Computed values

1. Ca4Cd3Pd in Im-3m: DFT-r2SCAN electrical resistivity due to phonon scattering at room temperature in the direction of highest conductivity, calculated with r²SCAN 14.87 μΩ-cm, resistivity ratio of the least conductive to the most conductive direction at the r2SCAN level 1, phonon-limited resistivity at 77 K from the Ziman formula (r2SCAN) 3.25 μΩ-cm, phonon-limited temperature coefficient of resistivity α (r2SCAN, 300 K) 0.343 % per K, τ_Drude (300 K, r2SCAN) 9.5 fs, Drude plasma frequency calculated with r2SCAN 5.87 eV
2. LaPtSb in P63mc: DFT-r2SCAN electrical resistivity due to phonon scattering at room temperature in the direction of highest conductivity, calculated with r²SCAN 55.37 μΩ-cm, resistivity ratio of the least conductive to the most conductive direction at the r2SCAN level 3.26, phonon-limited resistivity at 77 K from the Ziman formula (r2SCAN) 15.04 μΩ-cm, phonon-limited temperature coefficient of resistivity α (r2SCAN, 300 K) 0.34 % per K, τ_Drude (300 K, r2SCAN) 21.8 fs, Drude plasma frequency calculated with r2SCAN 1.76 eV